compound	case	theory	remark	seg. energy vs. mid-slab position (negative = favourable) [eV per Si]
antipolar o-Hf0.5Zr0.5O2 (001) film (Pbca, freestanding, 6 cation layers thick)	indexed on a 10.0 × 5.2 × 5.1 Å cell, Hf and Zr in alternate planes, bare, doped with 1 Si for Hf per 53 Å² cell, dopants in the second cation layer	r2SCAN+rVV10	this method missed its lab check	-1.377